Task: estimate the r2SCAN meta-GGA result for Y2PtTe2 (R-3m).
Answer: density 6.46 g/cm³, energy above competing phases 345 meV/atom, cohesive energy 4.90 eV/atom and states at Fermi level 0.05 per eV per atom

Q: What does r²SCAN+U give for Sr$_{2}$NiIrO$_{6}$ (Pmn2$_{1}$)?
A: The density is 7.08 g/cm³ and the energy above competing phases is 30 meV/atom.

Q: What does r2SCAN meta-GGA give for WN$_{2}$ (tungsten dinitride) (P-6m2)?
A: The density is 12.32 g/cm³, the energy above competing phases is 108 meV/atom and the cohesive energy is 6.21 eV/atom.
Experimentally, WN2 (phase not stated) has a density of 7.7 g/cm³ (298 K).

Q: What does r²SCAN+rVV10 give for K$_{4}$Ti$_{9}$Sb$_{6}$Te$_{6}$ (R-3m)?
A: The density is 5.13 g/cm³, the energy above competing phases is 80 meV/atom, the cohesive energy is 3.95 eV/atom and the states at Fermi level is 0.29 per eV per atom.

Task: estimate the r²SCAN+U result for ordered ErW$_{0.125}$Mo$_{0.875}$O$_{3}$ (P-1).
Answer: density 8.81 g/cm³ and energy above competing phases 34 meV/atom

Task: estimate the r2SCAN meta-GGA result for Hf$_{2}$Si$_{2}$AsTe (Pmna).
Answer: density 8.91 g/cm³, energy above competing phases 45 meV/atom and states at Fermi level 0.32 per eV per atom

Task: estimate the r²SCAN+U result for rutile hafnium oxide.
Answer: density 9.27 g/cm³
Experimentally, HfO2 (phase not stated) has a density of 10.108 g/cm³ (X-ray diffraction).

Q: What does r2SCAN meta-GGA give for Mn$_{2}$Rh$_{3}$Bi (P4/nmm)?
A: The density is 11.11 g/cm³, the energy above competing phases is 37 meV/atom, the cohesive energy is 4.49 eV/atom and the states at Fermi level is 0.26 per eV per atom.

Q: What does r²SCAN+rVV10 give for chalcopyrite silver indium selenide (I-42d)?
A: The density is 5.73 g/cm³, the energy above competing phases is -18 meV/atom and the cohesive energy is 3.30 eV/atom.
In experiments on it, the density is 5.81 g/cm³ (chalcopyrite, X-ray) and the cohesive energy is 3.122 eV per atom (heat of atomization).

Q: What does r2SCAN meta-GGA give for Sr$_{8}$Hf$_{3}$Ge$_{5}$O$_{24}$ (Pm-3m)?
A: The density is 6.85 g/cm³ and the cohesive energy is 5.94 eV/atom.

Task: estimate the r2SCAN meta-GGA result for SrSc2O4 (Fd-3m).
Answer: density 4.05 g/cm³, energy above competing phases 63 meV/atom and cohesive energy 6.62 eV/atom
In the lab, SrSc2O4 (Pnma) shows a density of 4.59 g/cm³.

Q: What does r²SCAN+U+rVV10 give for Cu$_{2}$Si$_{2}$O$_{5}$ (P2$_{1}$/c)?
A: The density is 3.47 g/cm³ and the energy above competing phases is 87 meV/atom.